{"formula": "pristine (0001) facet of hexagonal-phase La2O3", "case": "N atom (bonded to 2 C, and to La of the surface) of intact adsorbed pyridine, adsorption density 0.83 nm⁻²", "xc": "r2SCAN on r2SCAN+rVV10 geometries", "Bader charge of N (ground state) [e]": -1.31}
{"formula": "amorphous Si3N4 with 4.3 F and 4.3 NH per nm²", "case": "surface N atom (bonded to 2 H and 2 Si; donating an H bond to Br; 0.8 Å below the adsorbate-free surface's top heavy atom) beside reacted HBr (split into Br (with no bond to the surface) and H (on N)), coverage 0.86 per nm²", "xc": "r2SCAN on r2SCAN+rVV10 geometries", "remark": "one small patch, and a learned potential made the glass; the surface is metastable, as it has a lower form; other products may be lower", "Bader charge of N (ground state) [e]": -1.82, "Bader charge of N (with the core hole, counting its charge) [e]": -1.53}
{"formula": "h-BN", "sg": "P63/mmc", "case": "Si on B's site next to a vacancy of B, at the measured lattice, charge 0", "xc": "r²SCAN", "Bader charge of N (one atom 0.9 Å from the defect's centre) [e]": -0.62, "Bader charge of N (one atom 1.9 Å from the defect's centre) [e]": -1.45, "Bader charge of N (one atom 2.0 Å from the defect's centre) [e]": -2.20, "Bader charge of B (one atom 2.2 Å from the defect's centre) [e]": 1.00, "Bader charge of N (one atom 2.2 Å from the defect's centre) [e]": -1.43, "Bader charge of B (one atom 2.3 Å from the defect's centre) [e]": 2.20}
{"formula": "bare AlN(10-10)", "case": "surface N atom (bonded to 4 Al; 0.1 Å below the adsorbate-free surface's top heavy atom; one of 2 alike) beside reacted hexafluorobutadiene (split into 3 × F (on Al) and C4F3 (on Al and N)), coverage 1.08 per nm²", "xc": "r2SCAN on r2SCAN+rVV10 geometries", "remark": "other products may be lower", "Bader charge of N (ground state) [e]": -2.39, "Bader charge of N (with the core hole, counting its charge) [e]": -1.75, "range of the initial-state N 1s shifts over the like atoms (highest less lowest) [eV]": 0.15}